Calculated properties

## Na2LiFeH6 (P-3m1, trigonal), moments aligned ↑↑↓
LDA (VWN) results
remark: doubtful: the smearing may have much effect on the result
relative energy ΔE (FM start = 0): 1.057 meV per Fe atom

## Fe2Ir3 (C2/m, monoclinic), moments aligned ↑↑↓
r²SCAN results
remark: doubtful
relative energy ΔE (FM start = 0): 49.82 meV per Fe atom

## Ruddlesden-Popper Sr2FeO4, ↑↓↑↓ spin order
PBEsol results
remark: doubtful
relative energy ΔE (FM start = 0): 244.2 meV per Fe atom

## ordered Ba0.5Sr0.5FeO3 (P4/mmm, tetragonal), moments aligned ↑↑↓
r²SCAN results
remark: doubtful
relative energy ΔE (FM start = 0): 29.24 meV per Fe atom

## FePdSb (P4/nmm), spins 90° spiral
HSE06 results
remark: doubtful
relative energy ΔE (FM start = 0): 154.4 meV per Fe atom

## ZrFeOs2B2 (Cmmm, orthorhombic), moments aligned ↑↑↓
PBEsol results
remark: doubtful
relative energy ΔE (FM start = 0): 31.10 meV per Fe atom

## FeBi2 (I4/mcm, tetragonal), ↑↓↑↓ spin order
PBEsol results
remark: doubtful
relative energy ΔE (FM start = 0): 208.6 meV per Fe atom

## FePdSe4 (C2/m), spins up-up-down
MS1 results
remark: doubtful
relative energy ΔE (FM start = 0): 28.04 meV per Fe atom

## TiFeIrZn (F-43m, cubic), moments at tetrahedral angles
HSE06 results
remark: doubtful
relative energy ΔE (FM start = 0): -210.4 meV per Fe atom

## LuFeNO (P4/mmm, tetragonal), ↑↑↓↓ spin order
HISS results
remark: doubtful: the cells may be in different spin or electronic states, so their differences needn't come from the stated change
relative energy ΔE (FM start = 0): 180.1 meV per Fe atom

## VFeAs2 (Pmc21), spins up-down-up-down
HSE06 results
remark: doubtful
relative energy ΔE (FM start = 0): -131.3 meV per Fe atom

## Fe3N2 (R-3c), spins 120° order
LDA results
remark: doubtful
relative energy ΔE (FM start = 0): 0.877 meV per Fe atom